Computed values

According to DFT-r2SCAN, the Σ19 (116)[1-10] symmetric tilt grain boundary in fcc Ir (remark: may include another fault beside the boundary; may depend on the cell's size) has a minimum Ir-Ir distance of 2.58 Å.